DFT (PBEsol) gives AgCl4Cs2I2Li3 (P1, triclinic) a longitudinal wave speed cL in a polycrystal of 1.939 km s⁻¹, a polycrystalline transverse sound velocity of 1.006 km s⁻¹ and a Debye characteristic temperature from elastic data of 106.7 K. SevenNet-0 (machine-learned potential) gives K2O6RuTa (Fm-3m, cubic) (remark: not the ground state) a longitudinal wave speed cL in a polycrystal of 7.083 km s⁻¹, a polycrystalline transverse sound velocity of 3.969 km s⁻¹ and a Debye characteristic temperature from elastic data of 564.3 K. DFT (PBEsol) predicts that La2YNi2 (Cmmm) has a longitudinal wave speed cL in a polycrystal of 3.413 km s⁻¹, a polycrystalline transverse sound velocity of 1.545 km s⁻¹ and a Debye characteristic temperature from elastic data of 180.4 K. PET-OMat-S (machine-learned potential) predicts that Bi4Hf3Rh4Ti (P-43m, cubic) has a longitudinal wave speed cL in a polycrystal of 4.133 km s⁻¹, a polycrystalline transverse sound velocity of 2.015 km s⁻¹ and a Debye characteristic temperature from elastic data of 241.3 K. DFT (PBEsol) predicts that Mo3NbTa2 (Cmm2, orthorhombic) has a longitudinal wave speed cL in a polycrystal of 5.250 km s⁻¹, a polycrystalline transverse sound velocity of 2.575 km s⁻¹ and a Debye characteristic temperature from elastic data of 339.0 K. DFT (PBEsol) predicts that ordered Ba0.5Ca0.5Si2 (C2221, orthorhombic) has a longitudinal wave speed cL in a polycrystal of 5.421 km s⁻¹, a polycrystalline transverse sound velocity of 2.960 km s⁻¹ and a Debye characteristic temperature from elastic data of 346.5 K. DFT (PBEsol) predicts that NbPd8Pt2Ta (C2/m, monoclinic) has a longitudinal wave speed cL in a polycrystal of 4.971 km s⁻¹, a polycrystalline transverse sound velocity of 2.547 km s⁻¹ and a Debye characteristic temperature from elastic data of 344.8 K. DFT (PBEsol) predicts that MgNi6W2Zn3 (I4mm, tetragonal) has a longitudinal wave speed cL in a polycrystal of 5.292 km s⁻¹, a polycrystalline transverse sound velocity of 2.873 km s⁻¹ and a Debye characteristic temperature from elastic data of 413.9 K. DFT (PBEsol) predicts that AuGeSb (P213, cubic) has a longitudinal wave speed cL in a polycrystal of 3.637 km s⁻¹, a polycrystalline transverse sound velocity of 1.727 km s⁻¹ and a Debye characteristic temperature from elastic data of 207.1 K. PET-OMat-S (machine-learned potential) gives SrHfIrAl (F-43m) a longitudinal wave speed cL in a polycrystal of 3.664 km s⁻¹, a polycrystalline transverse sound velocity of 1.497 km s⁻¹ and a Debye characteristic temperature from elastic data of 187.6 K. DFT (PBEsol) predicts that MnSTe (F-43m, cubic) has a longitudinal wave speed cL in a polycrystal of 4.380 km s⁻¹, a polycrystalline transverse sound velocity of 2.449 km s⁻¹ and a Debye characteristic temperature from elastic data of 307.4 K. DFT (PBEsol) predicts that Pd5Pt3Si4 (I-42m) has a longitudinal wave speed cL in a polycrystal of 4.928 km s⁻¹, a polycrystalline transverse sound velocity of 2.213 km s⁻¹ and a Debye characteristic temperature from elastic data of 300.4 K. DFT (PBEsol) gives Ga3SiY4 (Cm, monoclinic) (remark: doubtful: it relaxed to a cell whose proportions differ from the given one's by over 8%) a longitudinal wave speed cL in a polycrystal of 5.252 km s⁻¹, a polycrystalline transverse sound velocity of 3.137 km s⁻¹ and a Debye characteristic temperature from elastic data of 365.5 K. DFT (PBEsol) gives N6Nb2TiZr3 (C2/m, monoclinic) a longitudinal wave speed cL in a polycrystal of 8.246 km s⁻¹, a polycrystalline transverse sound velocity of 4.670 km s⁻¹ and a Debye characteristic temperature from elastic data of 695.8 K.